First-principles data

- monoclinic gallium(III) oxide, oxygen-site carbon (CO), charge +4, on the O site with 3 Ga at 1.84 to 1.94 Å, atom: Ga with 4 O at 1.84 to 2.36 Å and 1 Ga at 2.55 Å, 1.1 Å from the defect: PBEsol ΔSCF on r2SCAN geometries (remark: such values missed their lab check, which had only other elements) Ga 2p BE shift referenced to the same crystallographic site in the pristine host 1.64 eV, Ga 2p core-level binding energy shift relative to the average over Ga sites in the perfect crystal 1.70 eV
- IGZO (InGaZnO₄) (P2/m), oxygen-site phosphorus (PO), Ga and Zn ordered in rows, charge +1, on the O site with 2 Ga at 1.90 Å and 2 Zn at 1.99 to 2.34 Å, atom: Ga with 4 O at 1.87 to 2.31 Å and 1 P at 2.28 Å, 2.3 Å from the defect: r2SCAN ΔSCF (remark: such values missed their lab check, which had only other elements) Ga 2p core-electron binding energy shift (ΔCEBE) relative to the pristine lattice -0.08 eV, initial-state Ga 2p binding-energy shift with respect to the pristine crystal 0.28 eV, final-state contribution to the Ga 2p core-level shift relative to the perfect crystal -0.36 eV